formula; system; theory; spin population summed over all Mg atoms [electrons]; spin population summed over all N atoms [electrons]; spin population summed over all Na atoms [electrons]; spin population summed over all O atoms [electrons]
periclase (MgO); nitrogen substituting for oxygen adjacent to sodium substituting for magnesium (NO–NaMg), q = +3, S = 1/2, approximately C1 symmetry; r²SCAN on HSE06 geometries; 0.04; 0.53; 0.00; 0.44